Computed values

FeIr4 [R-3m, No. 166] / r2SCAN / density of states within about 0.2 eV of the Fermi level: 0.901 states/eV per atom / spin polarisation near the Fermi level: -14.25 % / largest spin moment on one atom: 3.073 μB
dihafnium silicide [I4/mcm, No. 140], ε_[110] = +1%, uniaxial / PBEsol / density of states within about 0.2 eV of the Fermi level: 0.405 states/eV per atom / energy relative to the unstrained cell: 1.286 meV/atom / uniaxial stress, positive in tension: 2.295 GPa